First-principles data

DFT-HSE06 predicts that La4As3 (I-43d) (r2SCAN structure) (remark: without dispersion, so weakly bound layers or chains may lie too far apart) has a Sharvin conductance per unit area through the (001) plane of 0.331 ×10¹⁵ S/m², a Sharvin conductance per unit area through the (110) plane of 0.323 ×10¹⁵ S/m² and a Sharvin conductance per unit area through the (111) plane of 0.325 ×10¹⁵ S/m². DFT-PBEsol predicts that lacunar spinel GaNb₄S₈ (cell and coordinates from the r²SCAN meta-GGA) has a Sharvin conductance per unit area through the (001) plane of 0.180 ×10¹⁵ S/m², a Sharvin conductance per unit area through the (110) plane of 0.169 ×10¹⁵ S/m² and a Sharvin conductance per unit area through the (111) plane of 0.164 ×10¹⁵ S/m². DFT-r2SCAN predicts that V₂B₃ (#63) (remark: not checked against measurements) has a Sharvin conductance per unit area through the (001) plane of 0.859 ×10¹⁵ S/m², a Sharvin conductance per unit area through the (100) plane of 0.749 ×10¹⁵ S/m², a Sharvin conductance per unit area through the (010) plane of 0.612 ×10¹⁵ S/m², a Sharvin conductance per unit area through the (110) plane of 0.746 ×10¹⁵ S/m², a Sharvin conductance per unit area through the (101) plane of 0.768 ×10¹⁵ S/m² and a Sharvin conductance per unit area through the (011) plane of 0.855 ×10¹⁵ S/m². r2SCAN + SOC predicts that CaAg₂ (#74) (relaxed using the r2SCAN functional, a the shortest axis and c the longest) has a Sharvin conductance per unit area through the (111) plane of 0.525 ×10¹⁵ S/m². LAK gives CuBe2 (Fd-3m) (r2SCAN structure) a Sharvin conductance per unit area through the (001) plane of 0.569 ×10¹⁵ S/m², a Sharvin conductance per unit area through the (110) plane of 0.557 ×10¹⁵ S/m² and a Sharvin conductance per unit area through the (111) plane of 0.549 ×10¹⁵ S/m². DFT-HSE06 predicts that LuZn3 (Pnma) (r2SCAN structure, axes b < a < c) has a Sharvin conductance per unit area through the (111) plane of 0.506 ×10¹⁵ S/m². DFT-PBEsol gives Nb₃Si₂ (#127) (cell and coordinates from the r²SCAN meta-GGA) a Sharvin conductance per unit area through the (001) plane of 0.460 ×10¹⁵ S/m², a Sharvin conductance per unit area through the (100) plane of 0.674 ×10¹⁵ S/m², a Sharvin conductance per unit area through the (110) plane of 0.652 ×10¹⁵ S/m², a Sharvin conductance per unit area through the (101) plane of 0.518 ×10¹⁵ S/m² and a Sharvin conductance per unit area through the (111) plane of 0.550 ×10¹⁵ S/m². DFT-HSE06 gives LaPdP (#194) (cell and coordinates from the r²SCAN meta-GGA) a Sharvin conductance per unit area through the (0001) plane of 0.0475 ×10¹⁵ S/m², a Sharvin conductance per unit area through the (101̄0) plane of 0.100 ×10¹⁵ S/m², a Sharvin conductance per unit area through the (112̄0) plane of 0.0993 ×10¹⁵ S/m² and a Sharvin conductance per unit area through the (101̄1) plane of 0.0938 ×10¹⁵ S/m². LAK gives LiRuGa₂ (#225) (cell and coordinates from the r²SCAN meta-GGA) a Sharvin conductance per unit area through the (001) plane of 0.851 ×10¹⁵ S/m², a Sharvin conductance per unit area through the (110) plane of 0.852 ×10¹⁵ S/m² and a Sharvin conductance per unit area through the (111) plane of 0.848 ×10¹⁵ S/m². LAK gives YNiGa₂ (#63) (after r2SCAN structural relaxation, unit cell with a < c < b) a Sharvin conductance per unit area through the (111) plane of 0.485 ×10¹⁵ S/m². DFT-PBEsol predicts that Pt₂Ga (#51) (structure optimized with r2SCAN, axes chosen so that a > c > b) has a Sharvin conductance per unit area through the (001) plane of 0.0980 ×10¹⁵ S/m², a Sharvin conductance per unit area through the (100) plane of 0.123 ×10¹⁵ S/m², a Sharvin conductance per unit area through the (010) plane of 0.154 ×10¹⁵ S/m², a Sharvin conductance per unit area through the (110) plane of 0.156 ×10¹⁵ S/m², a Sharvin conductance per unit area through the (101) plane of 0.105 ×10¹⁵ S/m² and a Sharvin conductance per unit area through the (011) plane of 0.146 ×10¹⁵ S/m². RPBE predicts that fluorite-type PtAl2 (Fm-3m) (remark: not checked against measurements) has a Sharvin conductance per unit area through the (001) plane of 0.902 ×10¹⁵ S/m², a Sharvin conductance per unit area through the (110) plane of 0.870 ×10¹⁵ S/m², a Sharvin conductance per unit area through the (111) plane of 0.902 ×10¹⁵ S/m² and a ballistic conductance per area, mean over all planes of 0.891 ×10¹⁵ S/m². LAK predicts that rock-salt HgTe (#225) (cell and coordinates from the r²SCAN meta-GGA) (remark: without dispersion, so weakly bound layers or chains may lie too far apart; the lattice has imaginary phonons at 295 K in one or more functionals) has a Sharvin conductance per unit area through the (001) plane of 0.581 ×10¹⁵ S/m², a Sharvin conductance per unit area through the (110) plane of 0.647 ×10¹⁵ S/m² and a Sharvin conductance per unit area through the (111) plane of 0.663 ×10¹⁵ S/m². r2SCAN + SOC gives Lu3Pt4 (R-3) (r2SCAN structure) a Sharvin conductance per unit area through the (0001) plane of 0.293 ×10¹⁵ S/m², a Sharvin conductance per unit area through the (101̄0) plane of 0.273 ×10¹⁵ S/m², a Sharvin conductance per unit area through the (112̄0) plane of 0.275 ×10¹⁵ S/m² and a Sharvin conductance per unit area through the (101̄1) plane of 0.292 ×10¹⁵ S/m². DFT-HSE06 predicts that Li₂Sr₃ (#136) (cell and coordinates from the r²SCAN meta-GGA) (remark: the structure isn't fully relaxed) has a Sharvin conductance per unit area through the (001) plane of 0.235 ×10¹⁵ S/m², a Sharvin conductance per unit area through the (100) plane of 0.234 ×10¹⁵ S/m², a Sharvin conductance per unit area through the (110) plane of 0.216 ×10¹⁵ S/m², a Sharvin conductance per unit area through the (101) plane of 0.247 ×10¹⁵ S/m² and a Sharvin conductance per unit area through the (111) plane of 0.239 ×10¹⁵ S/m². DFT-PBEsol gives Pd₂B (#58) (r²SCAN geometry, c < a < b setting) a Sharvin conductance per unit area through the (111) plane of 0.561 ×10¹⁵ S/m².